HSE run on rock-salt ScSe (#225), -1% isotropic strain within the (001) plane finished: mean density of states in a window of roughly ±0.2 eV centred on E_F = 0.469 states/eV per atom, ⟨v_F⟩ = 8.461 10⁵ m/s, E_strained − E_unstrained = 3.073 meV/atom, average in-plane stress (tensile positive) = -2.534 GPa
GAM run on TaPd5 (Cmmm), +1.6% biaxial strain in the (010) plane finished: mean density of states in a window of roughly ±0.2 eV centred on E_F = 0.572 states/eV per atom, E_strained − E_unstrained = 4.812 meV/atom, average in-plane stress (tensile positive) = 2.953 GPa
LDA run on CaPbScIn (F-43m) finished: mean density of states in a window of roughly ±0.2 eV centred on E_F = 0.700 states/eV per atom, ⟨v_F⟩ = 4.738 10⁵ m/s
rMS-RPBEl run on TiHg (P4/nmm) (remark: doubtful) finished: mean density of states in a window of roughly ±0.2 eV centred on E_F = 0.940 states/eV per atom, ⟨v_F⟩ = 2.997 10⁵ m/s
HSEsol+SOC run on Ag2Au (I4/mmm), +3% biaxial strain in the (001) plane finished: mean density of states in a window of roughly ±0.2 eV centred on E_F = 0.224 states/eV per atom, ⟨v_F⟩ = 12.74 10⁵ m/s, average in-plane stress (tensile positive) = 3.027 GPa
LAK run on NbMo2 (#65) finished: mean density of states in a window of roughly ±0.2 eV centred on E_F = 0.480 states/eV per atom
r²SCAN run on BaAu (#194) finished: mean density of states in a window of roughly ±0.2 eV centred on E_F = 0.613 states/eV per atom, ⟨v_F⟩ = 4.303 10⁵ m/s
r²SCAN run on SrZn2 (#141) finished: mean density of states in a window of roughly ±0.2 eV centred on E_F = 0.707 states/eV per atom, polarization-averaged intraband plasma energy = 4.737 eV, ω_p (basal plane) = 4.929 eV, Drude plasma energy ħω_p along the c axis = 4.326 eV, ρ_0λ averaged over transport directions = 13.13 10⁻¹⁶ Ω m², in-plane ρ_0 × λ (⊥ c) = 12.18 10⁻¹⁶ Ω m²
r2SCAN+SOC run on Pd5Sn (#12), (010) plane strained biaxially by +3%, remaining dimensions unchanged finished: mean density of states in a window of roughly ±0.2 eV centred on E_F = 0.670 states/eV per atom
GGA-PBEsol run on NbAu5 (#65), -2.4% strain along the [001] axis, no transverse cell relaxation finished: mean density of states in a window of roughly ±0.2 eV centred on E_F = 0.835 states/eV per atom, E_strained − E_unstrained = 6.911 meV/atom, longitudinal stress in uniaxial tension (+) or compression (−) = -5.642 GPa
LDA run on MgTaPt2 (#25) finished: mean density of states in a window of roughly ±0.2 eV centred on E_F = 0.537 states/eV per atom, ⟨v_F⟩ = 5.261 10⁵ m/s
HISS run on Ti3Al (#221), at the lattice parameters of Ti3In finished: mean density of states in a window of roughly ±0.2 eV centred on E_F = 0.708 states/eV per atom
GGA-PBEsol run on PtPdAg4 (Pmmm) finished: mean density of states in a window of roughly ±0.2 eV centred on E_F = 0.310 states/eV per atom, Voigt–Reuss–Hill shear modulus = 49.07 GPa, polycrystalline Young's modulus (Hill) = 133.1 GPa, Poisson's ratio ν_H in the Hill approximation = 0.357, longitudinal wave speed c_L in a polycrystal = 4.155 km/s, transverse acoustic velocity v_T in polycrystalline form = 1.961 km/s
r²SCAN run on V3Pt5 (#38) finished: mean density of states in a window of roughly ±0.2 eV centred on E_F = 0.944 states/eV per atom
HSE run on Au3BiS4 (#121) finished: mean density of states in a window of roughly ±0.2 eV centred on E_F = 0.422 states/eV per atom, Voigt–Reuss–Hill shear modulus = 12.04 GPa, polycrystalline Young's modulus (Hill) = 34.17 GPa, C11 = 80.77 GPa, C12 = 65.33 GPa, C13 = 65.21 GPa
r²SCAN run on Mo2Si3C5 (#160), uniaxially strained by -1% along [0001] finished: mean density of states in a window of roughly ±0.2 eV centred on E_F = 0.301 states/eV per atom, E_strained − E_unstrained = 1.549 meV/atom, longitudinal stress in uniaxial tension (+) or compression (−) = -4.323 GPa
HISS run on Co3Ni (#221), at a pressure of 3 GPa finished: mean density of states in a window of roughly ±0.2 eV centred on E_F = 0.358 states/eV per atom, spin polarization near the Fermi level = -41.36 %, largest atomic spin magnetic moment = 2.204 Bohr magnetons
GGA-PBEsol run on CaMg2Ga2 (I4/mmm) finished: mean density of states in a window of roughly ±0.2 eV centred on E_F = 0.488 states/eV per atom
r²SCAN run on Zr3Co4Zn (#166) finished: mean density of states in a window of roughly ±0.2 eV centred on E_F = 0.409 states/eV per atom, spin polarization near the Fermi level = 36.26 %, largest atomic spin magnetic moment = 1.230 Bohr magnetons
HISS run on Tm2In (#194), at a pressure of 3 GPa (remark: doubtful: the cells may be in different spin or electronic states, so their differences needn't come from the stated change) finished: mean density of states in a window of roughly ±0.2 eV centred on E_F = 0.541 states/eV per atom, spin polarization near the Fermi level = -34.69 %, largest atomic spin magnetic moment = 1.141 Bohr magnetons
WC run on Zn5SnSi (#123), at the lattice parameters of Pd5SnSi finished: mean density of states in a window of roughly ±0.2 eV centred on E_F = 0.324 states/eV per atom
GGA-PBEsol run on Nb4TiN5 (#38) finished: mean density of states in a window of roughly ±0.2 eV centred on E_F = 0.389 states/eV per atom, Voigt–Reuss–Hill shear modulus = 209.0 GPa, polycrystalline Young's modulus (Hill) = 515.5 GPa, Poisson's ratio ν_H in the Hill approximation = 0.233, longitudinal wave speed c_L in a polycrystal = 8.775 km/s, transverse acoustic velocity v_T in polycrystalline form = 5.176 km/s
PBEsol+SOC run on CaLa2InS (#123) finished: mean density of states in a window of roughly ±0.2 eV centred on E_F = 0.591 states/eV per atom
GGA-PBEsol run on InCrO2 (#166), +1.5% isotropic strain within the (11-20) plane finished: mean density of states in a window of roughly ±0.2 eV centred on E_F = 0.387 states/eV per atom, ⟨v_F⟩ = 2.560 10⁵ m/s, largest atomic spin magnetic moment = 2.452 Bohr magnetons, E_strained − E_unstrained = 4.704 meV/atom, average in-plane stress (tensile positive) = 3.693 GPa